Q: What does r²SCAN give for orthorhombic Sc$_{6}$PdGa$_{2}$ [Immm, No. 71]?
A: The calculated bandgap is 0.00 eV.

Q: What does r2SCAN+rVV10 give for monoclinic K$_{2}$Mg$_{2}$SeS$_{2}$ [C2/m, No. 12]?
A: The n(K 3p) per atom summed over filled states is 6.0, the occupied K 3p band center relative to the valence band maximum is -13.83 eV, the n(Se 4p) per atom summed over filled states is 5.5, the occupied Se 4p band center relative to the valence band maximum is -1.49 eV, the n(S 3p) per atom summed over filled states is 5.4 and the occupied S 3p band center relative to the valence band maximum is -2.46 eV.

Task: estimate the HSE06 result for LiScVO4 [Imma].
Answer: calculated bandgap 2.62 eV

Q: What does HSE06 give for tetragonal MnAl$_{2}$Te$_{4}$ [I$\bar{4}$, No. 82]?
A: The calculated bandgap is 2.54 eV.

Task: estimate the r²SCAN result for Sr2Cu3AuSb4 [P-4m2].
Answer: unscreened free-electron (Drude) plasma energy 4.46 eV, unscreened plasma energy (minimum over polarisation directions) 2.55 eV, lowest plasmon energy ħω_pl 13.20 eV, fraction of incident sunlight absorbed by an opaque specimen 48 %, VLT (10 nm film) 29 % and hyperbolic bandwidth 0.37 eV

Q: What does r²SCAN give for monoclinic CaV$_{4}$S$_{8}$ [Cm, No. 8]?
A: The total magnetic moment per atom is 0.46 Bohr magnetons per atom.

Task: estimate the r2SCAN+U result for monoclinic PbMoP$_{2}$O$_{8}$ [C2/c, No. 15].
Answer: calculated bandgap 1.33 eV

Q: What does r²SCAN give for cubic ScRuIrSn [F$\bar{4}$3m, No. 216]?
A: The real part of the dielectric constant at a wavelength of 633 nm is 8.9 and the ε$_{2}$ at 633 nm is 25.

Task: estimate the r²SCAN result for beta-CaP$_{2}$O$_{6}$.
Answer: elastic modulus c$_{11}$ 113 GPa, elastic modulus c$_{12}$ 26.7 GPa, elastic modulus c$_{13}$ 31.4 GPa, elastic modulus c$_{22}$ 103 GPa, elastic modulus c$_{23}$ 38.9 GPa and elastic modulus c$_{33}$ 99.2 GPa

Task: estimate the r²SCAN result for Sr2CaCu3O6 [P4/mmm].
Answer: bulk modulus of elasticity 97.4 GPa

Q: What does r²SCAN give for rhombohedral Zr$_{3}$TiFe$_{8}$ [R3m, No. 160]?
A: The calculated bandgap is 0.00 eV.

Q: What does r2SCAN+rVV10 give for tetragonal Ca$_{3}$BiTe$_{4}$ [I4/mmm, No. 139]?
A: The electric field gradient (EFG) V$_{zz}$ at bismuth nuclei is 96.9 ×10²¹ V/m², the EFG asymmetry parameter η at the Bi site is 0.00, the Bi NQCC (absolute value) is 989 MHz and the highest ν$_{NQR}$(Bi) is 165 MHz.

Task: estimate the r²SCAN result for monoclinic La$_{3}$Pd$_{2}$In$_{3}$ [C2/m, No. 12].
Answer: n(In 5s) per atom summed over filled states 1.2, barycentre of the filled part of the In 5s band referenced to the Fermi energy -5.54 eV, n(In 5p) per atom summed over filled states 2.0 and barycentre of the filled part of the In 5p band referenced to the Fermi energy -1.84 eV

Q: What does r2SCAN+rVV10 give for CsNdZnSe3 [Cmcm] (remark: 4f levels left out)?
A: The calculated minimum direct energy gap is 2.41 eV.

Q: What does r²SCAN give for monoclinic Ti$_{4}$IrS$_{8}$ [C2/m, No. 12]?
A: The n(Ti 3d) per atom summed over filled states is 2.8, the barycentre of the filled part of the Ti 3d band referenced to the Fermi energy is -3.35 eV, the n(Ir 5d) per atom summed over filled states is 7.6, the barycentre of the filled part of the Ir 5d band referenced to the Fermi energy is -3.75 eV, the n(S 3p) per atom summed over filled states is 4.5 and the barycentre of the filled part of the S 3p band referenced to the Fermi energy is -4.14 eV.

Task: estimate the r2SCAN+U result for monoclinic Li$_{4}$Co$_{3}$Mn(PO$_{4}$)$_{4}$ [Pm, No. 6].
Answer: electric field gradient (EFG) V$_{zz}$ at manganese nuclei 3.16 ×10²¹ V/m², EFG asymmetry parameter η at the Mn site 0.51, Mn NQCC (absolute value) 25.2 MHz and highest ν$_{NQR}$(Mn) 7.24 MHz

Q: What does r2SCAN+U give for Ca3V2Si3O12 [P-1]?
A: The bulk modulus B$_{0}$ is 156 GPa.

Task: estimate the r²SCAN result for tetragonal YGa$_{2}$Al$_{2}$ [I4/mmm, No. 139].
Answer: electric field gradient (EFG) V$_{zz}$ at yttrium nuclei 1.64 ×10²¹ V/m², EFG asymmetry parameter η at the Y site 0.00, electric field gradient (EFG) V$_{zz}$ at gallium nuclei 2.13 ×10²¹ V/m², EFG asymmetry parameter η at the Ga site 0.00, Ga NQCC (absolute value) 8.83 MHz and highest ν$_{NQR}$(Ga) 4.41 MHz

Task: estimate the r²SCAN result for hexagonal Sr$_{5}$Ga$_{5}$Si [P$\bar{6}$m2, No. 187].
Answer: mean atoms-in-molecules (AIM) basin volume for Sr 21.6 Å3, mean atoms-in-molecules (AIM) basin volume for Ga 26.0 Å3 and mean atoms-in-molecules (AIM) basin volume for Si 53.9 Å3

Task: estimate the r2SCAN+U result for BiFeIrO6 [P-31c].
Answer: iridium site moment 0.44 μB

Task: estimate the r²SCAN result for hexagonal HoCuPb [P6$_{3}$mc, No. 186].
Answer: Cu–Pb nearest-neighbor distance 2.73 Å and Ho–Cu nearest-neighbor distance 2.90 Å

Task: estimate the r2SCAN+U result for CuNi2TeO6 [P1].
Answer: saturation magnetic polarisation J$_{s}$ 0.11 T

Task: estimate the r²SCAN result for tetragonal Y$_{2}$Ni$_{3}$RhP$_{4}$ [P$\bar{4}$m2, No. 115].
Answer: Y 4d projected DOS at the Fermi level (states/eV per Y atom) 0.28, Ni 3d projected DOS at the Fermi level (states/eV per Ni atom) 0.42, Rh 4d projected DOS at the Fermi level (states/eV per Rh atom) 0.80 and P 3p projected DOS at the Fermi level (states/eV per P atom) 0.20

Q: What does r²SCAN give for rhombohedral Ba$_{2}$ScTiS$_{6}$ [R$\bar{3}$m, No. 166]?
A: The ω$_{p}$ is 1.80 eV, the rms Fermi velocity ⟨v_F²⟩^(1/2) is 2.38 ×10⁵ m/s, the ρ$_{0}$ × λ is 37.4 ×10⁻¹⁶ Ω m², the lowest plasma frequency ω$_{p}$ is 1.33 eV, the ω$_{p}$,max is 2.00 eV and the product of resistivity and electron mean free path along the most favourable axis is 30.8 ×10⁻¹⁶ Ω m².